Computed values

WC gives a vanadium-on-titanium substitution in BaAg<sub>2</sub>TiF<sub>8</sub> (space group P2/m, monoclinic) (1 in 4) (remark: doubtful) a theoretical largest eigenvalue gap in the neighborhood of the Fermi level of 0.715 eV. HSE06 gives the neutral Sb<sub>As</sub> defect (site 3 of 7) in Ga<sub>7</sub>AlAs<sub>7</sub>Sb (space group R3m, rhombohedral) (48-atom cell) a theoretical largest eigenvalue gap in the neighborhood of the Fermi level of 0.546 eV and a theoretical energy separation between the highest filled and lowest empty states of 0.546 eV.